First-principles data

crystal, symmetry, method, average volume per atom [A^3/atom]
Zn4IrTi5, P4/mmm, r2SCAN, 15.1